| Crystal | Space group | Case | Method | Remark | Result |
|---|---|---|---|---|---|
| SrAuZn3 | I4mm | (100) surface, 6.4 Å film | DFT-r2SCAN | - | theoretical energy gap 0.00 eV |
| Y3Zn2Ga4 | C2/m | Cd substituting for Ga (next to 2 Ga and 1 Zn), 1 in 12 | r2SCAN+rVV10 | - | D(E) averaged from about 0.4 eV below to about 0.4 eV above E$_F$ 0.456 states/eV per atom |
| MnWN$_2$ | P6$_3$/mmc | W-site Sb (Sb$_{W}$), site fraction 1/8 | r2SCAN-L | doubtful | total spin magnetic moment of the cell 18.7 μB |
| Ca$_2$Zn$_4$AlGe$_3$ | P-4m2 | Zn-site Cd (Cd$_{Zn}$) (site 3 of 3), site fraction 1/16 | DFT-PBEsol | - | D(E) averaged from about 0.4 eV below to about 0.4 eV above E$_F$ 0.203 states/eV per atom |
| Pd$_5$O$_8$ | F-43m | - | DFT-PBEsol | - | isotropic shear modulus μ (Hill approximation) 29.63 GPa; Young's modulus (Voigt–Reuss–Hill average) 82.56 GPa; elastic stiffness coefficient c$_{11}$ 151.8 GPa; elastic stiffness coefficient c$_{12}$ 117.8 GPa; elastic stiffness coefficient c$_{44}$ 42.92 GPa; maximum phonon frequency at Γ (simulation cell) 564.0 cm⁻¹ |
| Zn$_2$SnSe$_4$ | I-4 | Sn-site vanadium, site fraction 1/5 | DFT-r2SCAN | - | substitution energy -0.37 eV |
| ThTl$_2$F$_6$ | P-62m | neutral Tl self-interstitial (Tl$_{i}$), 27-atom supercell, elemental reference states | DFT-PBEsol | doubtful: the cell, or its vacuum, may be too small for this result | formation energy E$_f$ 1.84 eV |
| (1 0 0)-oriented ordered In$_{0.5}$Ga$_{0.25}$Al$_{0.25}$Te surface | I-42m | 16.6 Å slab | DFT-HSE06 | - | mean nearest-neighbour (NN) spacing 2.821 Å; vertical distance between the film's topmost and bottommost nuclei 15.80 Å; min. internuclear distance 2.613 Å |
| Fe$_2$TlS$_3$ | Cmcm | neutral missing S atom (V$_{S}$) (4-fold site), 24 atoms/cell | LAK | doubtful: the cells may be in different spin or electronic states, so their differences needn't come from the stated change | total spin magnetic moment of the cell 29.72 μB |
| TiVIn | I4mm | - | DFT (LDA) | - | net magnetic moment μ 0.33 μ_B/atom |
| SiAsS | P-1 | nanosheet, 1L | HSE06+D3 | - | E$_{vac}$ − E$_{CBM}$ 3.55 eV |
| NaIO$_3$ | Pnma | neutral missing Na atom (V$_{Na}$), 40-atom supercell, elemental reference states | DFT-HSE06 | - | formation energy E$_f$ 5.33 eV |